We ran rVV10 on ZrBrCl [R3m] and found that its hole mass (harmonic mean over directions) is 0.684 m_e.
When a C substitutional on Si in Ge5Si [R32] (1/8 substitution) is calculated with PBEsol, the substitution energy is 1.9 eV.
When a Gd substitutional on Zr in AlB2-type zirconium diboride [P6/mmm] (1/8 substitution) is calculated with PBEsol, the substitution energy is 1.7 eV.
When AuCu6In2 [C2/m] is calculated with HSE06, the formation energy is -0.1 eV per atom.
When a (1 1 0) slab of Ti2Fe [I4/mmm] (thickness t = 6.3 Å) is calculated with rMS-RPBEl, the work function is 3.9 eV.
We ran PBEsol on alpha-Ta2C [P-3m1] and found that its bulk modulus is 272 GPa.
When Ca2V2O7 [C2/m] is calculated with PBEsol, the shear modulus (Hill average) is 30.39 GPa, the Young's modulus (Hill average) is 80.60 GPa, the Poisson's ratio (Hill average) is 0.326, the longitudinal speed of sound in a polycrystal is 6.214 km/s, the transverse speed of sound in a polycrystal is 3.156 km/s and the elastic Debye temperature is 431.4 K.
When Li2UBr6 [C2/m] is calculated with r²SCAN, the largest spin moment on one atom is 2.056 μB.
When a Si substitutional on N (next to 2 C) in FeC6N6H8O2 [C2/m] (1/12 substitution) is calculated with HSE06, the calculated gap between filled and empty levels is 1.499 eV, the net spin moment of the cell is 7 μB and the largest spin moment on one atom is 3.626 μB.
When the (010) surface of Mo2Co3Si4 [Imm2] (11.6 Å film) is calculated with PBEsol, the work function is 4.7 eV.
We ran PET-OMat-S (machine-learned potential) on a neutral W antisite on the Ti site in Ti2WAl [P4/mmm] (pure-element reservoirs, 32-atom supercell) and found that its formation energy is 0.4 eV.
When the (11-20) surface of NiCu3 [R-3m] (3.7 Å film) is calculated with EAM (force field), the surface energy is 2.5 J/m².